Calculated properties

| Formula | Symmetry | Functional | Shear modulus [GPa] | Young's modulus [GPa] |
|---|---|---|---|---|
| Ba3Sc2W2O12 | Pn-3m | DFT-r2SCAN | 99 | 247 |